DFT results

When a freestanding (101)-oriented monoclinic Hf0.5Zr0.5O2 (P21/c) thin film with a thickness of 3 cation layers (Hf and Zr in alternate planes, bare) is calculated with r²SCAN+rVV10 (remark: this method missed its lab check; the film left that phase as it relaxed, and what it became depends on the search), the change from the bulk in the spacing between cation layers 1 and 2 (counted from the face with the higher vacuum level) is -29.9 % and the change from the bulk in the spacing between cation layers 2 and 3 (counted from the face with the higher vacuum level) is -28.6 %. When an antipolar o-ZrO2 (100) film (Pbca, freestanding, 6 cation layers thick) (indexed on a 10.1 × 5.3 × 5.1 Å cell, with 1 × (3 O replaced by 2 N) on each face per 27 Å² cell) is calculated with r²SCAN+rVV10 (remark: not checked against measurements), the change from the bulk in the spacing between cation layers 1 and 2 (counted from the surface, mean of both faces) is -8.7 %, the change from the bulk in the spacing between cation layers 2 and 3 (counted from the surface, mean of both faces) is -0.3 % and the change from the bulk in the spacing between cation layers 3 and 4 (counted from the surface, mean of both faces) is -0.2 %.